First-principles data

* O vacancy near the amorphous La₂O₃/amorphous SiO₂ interface, 1.5 Å into the amorphous SiO2 from interface 2, at a site bonded to 1 La + 2 Si: r²SCAN (remark: one site in one model; includes a wider rearrangement of the stack; not converged with the cell's size; the same calculation in HSE06 missed its lab check) U_eff (q = +1) 0.42 eV
* a regular Si atom (as a self-trapping site) near the interface of amorphous HfO2 on amorphous SiO2, 2.2 Å into the amorphous SiO2 from interface 1, at a site bonded to 4 O: HISS (remark: one site in one model; the same calculation in HSE06 missed its lab check) U_eff (q = -1) -0.40 eV